When the surface reaction CCCC(ad) → 2 C2(ad) on the Si-terminated (011) face of PtSi (lattice constants b < a < c) is calculated with r2SCAN+rVV10//rev-vdW-DF2 (remark: not checked against measurements), the Δ<sub>r</sub>E for separately adsorbed species is 2.22 eV.
We ran r2SCAN+rVV10//rev-vdW-DF2 on the step with initial state cyclo[CCHCHCHCHCH]* and final state CHCHCHCCHCH* on Ru (10-11) (remark: not checked against measurements) and found that its Δ<sub>r</sub>E for separately adsorbed species is -0.12 eV.
When the reaction AlH(CH3)I* → AlHI* + CH3* on Al/Sc-terminated Al3Sc(111) is calculated with r2SCAN+rVV10//rev-vdW-DF2 (remark: this method puts whole depositions too far uphill), the Δ<sub>r</sub>E for separately adsorbed species is 0.19 eV.
We ran optB88-vdW//rev-vdW-DF2 on the reaction TiCpCl3* → TiCl3* + (Cp)* on Al-terminated γ-TiAl(110) (remark: this method puts whole depositions too far uphill) and found that its Δ<sub>r</sub>E for separately adsorbed species is -0.25 eV.
When the reaction OH* + BuPO3H2 → O2P(OH)Bu* + H2O (BuPO3H2 = butylphosphonic acid) on OH-covered wurtzite CoO(0001) (5.7 bridging OH/nm²) as a model for the native oxide on Co (A = 1.40 nm² per cell) is calculated with rev-vdW-DF2//r2SCAN+rVV10 (remark: not checked against measurements; this method nearly closes the oxide's gap), the reaction energy with the products still adsorbed, referenced to the separated reactants is -2.29 eV, the ΔE, separated reactants → separated products is -1.14 eV and the E<sub>des</sub> of the gaseous product is 1.14 eV.
When SiClF<sub>2</sub>* → SiClF* + F* on the Mo/Si-terminated (110) surface of tetragonal MoSi<sub>2</sub> is calculated with RPBE//rev-vdW-DF2 (remark: not checked against measurements), the Δ<sub>r</sub>E for separately adsorbed species is 0.62 eV.
When the reaction Ta(N(CH3)2)(NH3)* → Ta(HN(CH3)2)(NH2)* on N-terminated ε-TaN(10-11) is calculated with r2SCAN+rVV10//rev-vdW-DF2 (remark: this method puts whole depositions too far uphill), the Δ<sub>r</sub>E for separately adsorbed species is -0.25 eV.
We ran HSE06-D3(BJ)//r2SCAN+rVV10 on the reaction O-H* + O-Hf(OH)3* → (O)2Hf(OH)2* + H2O (condensation; following O-H* + HfCl4 → O-HfCl3* + HCl and then O-HfCl3* + H2O → O-HfCl2(OH)* + HCl and then O-HfCl2(OH)* + H2O → O-HfCl(OH)2* + HCl and then O-HfCl(OH)2* + H2O → O-Hf(OH)3* + HCl; the grafted Hf is bonded to two O and one OH of the surface) on hydroxylated (-111) surface of monoclinic HfO<sub>2</sub>, bearing 2.3 terminal and 2.3 bridging OH groups per square nanometre (A = 1.31 nm² per surface cell) (remark: not checked against measurements) and found that its ΔE to the non-interacting products (reaction energy) is 1.93 eV, its pre-desorption reaction energy (to adsorbed products) is 0.78 eV and its desorption energy of the gas-phase product is 1.15 eV.
When the reaction Ti(N(CH3)2)2* → Ti(N(CH3)2)* + N(CH3)2* on Si-terminated TiSi(210) (axes b < c < a) is calculated with optB88-vdW//rev-vdW-DF2 (remark: this method puts whole depositions too far uphill), the Δ<sub>r</sub>E for separately adsorbed species is 1.01 eV.
When the reaction Co(C5H5)(CO)* → Co(C5H5)* + CO* (further dissociation; following CoCp(CO)2 → Co(C5H5)(CO)* + CO*; the grafted Co is bonded to three Ir of the surface) on Ir(111) clean surface (A = 1.02 nm² per surface cell) is calculated with RPBE//r2SCAN+rVV10 (remark: not checked against measurements; a structure isn't fully relaxed; its electronic state is in doubt; other bonds change too; the initial surface has a lower form), the energy change of the reaction is -0.89 eV.
When SiH<sub>2</sub>CH<sub>2</sub>CHCH<sub>2</sub>* dissociation to SiHCH<sub>2</sub>CHCH<sub>2</sub>* + H* on the CoSi(100) surface exposing both Co and Si is calculated with rev-vdW-DF2 (remark: not checked against measurements), the Δ<sub>r</sub>E for separately adsorbed species is 0.25 eV.
We ran r2SCAN+rVV10 on the reaction H2 → H* + H* on clean (111) face of CoSi<sub>2</sub> exposing a Si-Co-Si triple layer (A = 1.10 nm² per cell) (remark: not checked against measurements) and found that its reaction energy with the products still adsorbed, referenced to the separated reactants is -0.82 eV.
When the reaction aniline → C6H6N* + H* (by C-H scission, on the surface's metal atoms) on (110)-oriented W with a (2×1) superstructure of O in threefold hollows (one O per two surface W atoms) (A = 1.13 nm² per cell) is calculated with optB88-vdW//r2SCAN+rVV10 (remark: not checked against measurements), the reaction energy with the products still adsorbed, referenced to the separated reactants is -0.61 eV.
When SiCl<sub>2</sub>I<sub>2</sub>* dissociation to SiClI<sub>2</sub>* + Cl* on Ni-terminated δ-Ni<sub>2</sub>Si(100) (cell axes ordered b < a < c) is calculated with RPBE//rev-vdW-DF2 (remark: not checked against measurements; a bond is so stretched that an adsorbate may be little more than its pieces), the Δ<sub>r</sub>E for separately adsorbed species is -1.21 eV.
When the reaction CH2NH* → CH2N* + H* on Al/Co-terminated CoAl(110) is calculated with rev-vdW-DF2 (remark: not checked against measurements), the Δ<sub>r</sub>E for separately adsorbed species is -0.60 eV.
We ran r2SCAN+rVV10//rev-vdW-DF2 on the reaction SiClCH2CHCH2* → CH2CHCH2* + SiCl* on Si-terminated MnP-type RhSi(011) (axes b < a < c) (remark: not checked against measurements) and found that its Δ<sub>r</sub>E for separately adsorbed species is 0.32 eV.
We ran r2SCAN+rVV10//rev-vdW-DF2 on the reaction AlH(Me-amd)* → Al(Me-amd)* + H* on Al-terminated θ-CuAl2(001) (Me-amd: N,N'-dimethylacetamidinate) (remark: this method puts whole depositions too far uphill) and found that its Δ<sub>r</sub>E for separately adsorbed species is 0.36 eV.
When the reaction O-H* + MoO2Cl2 → O-MoO2Cl* + HCl at a full inhibitor layer of butyltrihydroxysilane (bound by Si(nBu)(OH)3 + H* → SiC4H11O2* + H2O; 2.8 per nm²) on OH-terminated amorphous SiO<sub>2</sub> (4.1 OH nm⁻²) (A = 1.45 nm² per cell) is calculated with rev-vdW-DF2//r2SCAN+rVV10 (remark: not checked against measurements; one patch of a glass that a learned potential made; the separated products may be too high; the slab has a lower form), the ΔE, separated reactants → separated products is 0.47 eV.
We ran r2SCAN+rVV10 on the reaction [C2H3O2]* + Ru(tmm)(CO)3 → [C2H3O2]Ru(tmm)(CO)2* + CO (Ru(tmm)(CO)3 = tricarbonyl(trimethylenemethane)ruthenium) at a full inhibitor layer of acetic acid (bound by AcOH + OH* → C2H3O2* + H2O; 3.9 per nm²) on OH-terminated amorphous Ta<sub>2</sub>O<sub>5</sub> (4.7 OH nm⁻²) (A = 1.27 nm² per cell) (remark: not checked against measurements; one patch of a glass that a learned potential made; the slab has a lower form) and found that its reaction energy with the products still adsorbed, referenced to the separated reactants is 0.47 eV and its ΔE, separated reactants → separated products is 0.78 eV.
When the reaction [C4H10O3P]* + Mo(cht)(CO)3 → [C4H10O3P]Mo(cht)(CO)2* + CO (Mo(cht)(CO)3 = tricarbonyl(cycloheptatriene)molybdenum) at a full inhibitor layer of butylphosphonic acid (bound by BuPO3H2 + OH* → PC4H10O3* + H2O; 5.4 per nm²), less one molecule per cell, on amorphous Al2O3 with 7.2 OH per nm² (1.11 nm² cell) is calculated with HSE06-D3(BJ)//r2SCAN+rVV10 (remark: not checked against measurements; one patch of a glass that a learned potential made; the reference layer relaxed to a lower form; the separated products may be too high; the slab has a lower form), the ΔE, separated reactants → separated products is 1.84 eV.
We ran rev-vdW-DF2 on F atom transfer from adsorbed Al(CH<sub>3</sub>)F<sub>2</sub> to the Al-terminated RuAl(100) surface, leaving Al(CH<sub>3</sub>)F* (remark: this method puts whole depositions too far uphill) and found that its Δ<sub>r</sub>E for separately adsorbed species is 0.83 eV.
We ran r2SCAN+rVV10 on the reaction [C6H5N]H* + GaCl3 → [C6H5N]GaCl2* + HCl at a full inhibitor layer of aniline (bound by aniline → C6H6N* + ½ H2; 2.6 per nm²) on clean Mo(110) surface (A = 1.54 nm² per cell) (remark: not checked against measurements) and found that its ΔE, separated reactants → separated products is 0.57 eV.
We ran RPBE//rev-vdW-DF2 on the reaction Ta((CH3)3CN)(N(CH3)2)2* → Ta(N(CH3)2)2* + (CH3)3CN* on Al-terminated Al3Ta(110) (remark: this method puts whole depositions too far uphill) and found that its Δ<sub>r</sub>E for separately adsorbed species is 0.52 eV.
We ran ωB97M-V//r2SCAN+rVV10 on the reaction C(CH3)3* → H* + CH2C(CH3)2(g) (β-hydride elimination; the group's β H atom goes to the Ge atom that bore the alkyl) at the two atoms of one dimer (Ge-C(CH3)3 and Ge-H) on otherwise H-terminated 1 ML Ge on Si(001)-(2×1) (A = 2.36 nm² per surface cell) (remark: not checked against measurements) and found that its ΔE to the non-interacting products (reaction energy) is 1.34 eV.